crystal & space group & case & functional & remark & result & observed \\
\hline
Ge$_{3}$Si$_{2}$C & P3m1 & (11$\bar{2}$0) in-plane biaxial strain of +0.8% & r2SCAN & - & strain component in the direction normal to (11$\bar{2}$0) -0.431 % & - \\
AlGa$_{2}$In$_{2}$As$_{5}$ & Imm2 & - & PET-OMAD-S+D3(BJ) (machine-learned potential) & without LO-TO splitting & maximum zone-center phonon frequency (no LO-TO splitting) 359 cm-1 & - \\
Al$_{3}$CoNb$_{3}$Si$_{2}$ & P$\bar{6}$2m & - & HSE06 & - & calculated band gap 0.00 eV & - \\
CuMoV$_{2}$ & P4/mmm & - & MACE-MPA-0 (machine-learned potential) & - & arithmetic mean of the Voigt and Reuss shear moduli 69.08 GPa; modulus of elasticity (Hill average) 184.1 GPa; elastic modulus C$_{11}$ 279.4 GPa; elastic modulus C$_{12}$ 103.7 GPa; elastic modulus C$_{13}$ 159.9 GPa; elastic modulus C$_{33}$ 241.1 GPa & - \\
Si$_{2}$GeSn & P3m1 & - & PBEsol & without LO-TO splitting & maximum zone-center phonon frequency (no LO-TO splitting) 446 cm-1 & - \\
InAuSb$_{2}$ & Pmm2 & - & LDA & - & heat of formation 0.08 eV per atom & - \\
Ga$_{2}$PSb & R3m & (0001) in-plane biaxial strain of -2.4% & HSE06 & - & atomic volume 23.6 A^3/atom & - \\
stannite SnCdCu$_{2}$Se$_{4}$ & - & - & LAK & - & calculated direct band gap 0.202 eV & band gap 0.9 eV \\
Sr$_{2}$GeO$_{4}$ & P2$_{1}$/m & at a pressure of 2 GPa & r2SCAN+D3(BJ)-ATM & - & atomic volume 15.0 A^3/atom & - \\
LiInK$_{2}$TeSe & I2$_{1}$2$_{1}$2$_{1}$ & - & r2SCAN & without LO-TO splitting & maximum zone-center phonon frequency (no LO-TO splitting) 318 cm-1 & - \\
ZnBeTe$_{2}$ & P$\bar{4}$m2 & +0.8% [110] uniaxial strain & PET-OMat-S (machine-learned potential) & - & energy difference ΔE with respect to the unstrained lattice 0.310 meV atom⁻¹; uniaxial stress (tension positive) 0.453 GPa & - \\
Tl$_{2}$BaTe$_{4}$ & Cccm & - & r2SCAN-L & - & calculated direct band gap 0.419 eV & - \\
InGa$_{3}$AsBi$_{3}$ & Amm2 & (001) in-plane biaxial strain of +0.5% & r2SCAN & without LO-TO splitting & maximum zone-center phonon frequency (no LO-TO splitting) 212 cm-1 & - \\
Al$_{2}$PBi & I$\bar{4}$2d & - & HSE06 & doubtful: it includes the strain energy of another functional's geometry & heat of formation -0.33 eV per atom & - \\
AuCoFe$_{3}$Ti & R3m & - & MACE-MPA-0 (machine-learned potential) & - & isotropic aggregate V$_{S}$ 2.734 km/s; Debye temperature (elastic) 385.1 K & - \\
Cd3ZnSe4 & R3m & at 1 GPa & r2SCAN & - & softest optical mode frequency at q = 0 (negative if unstable) 26.66 cm-1 & - \\